DFT results

crystal & system & method & remark & log10 γ (reaction probability per gas-phase collision with the surface, no blocking by the layer, 300 °C) \\
\hline
the reaction (CH3)2NNH2* → CH3N(CH2)NH2* + H* on Ru(0001) precovered with 1.9 (Cp) per nm² & 1.59 nm² cell & harmonic transition-state theory on rev-vdW-DF2 & this method missed its lab check on clean surfaces' barriers; any barrier to entering the layer is left out; may be too fast, as any rise to the separated fragments isn't counted & -0.1 \\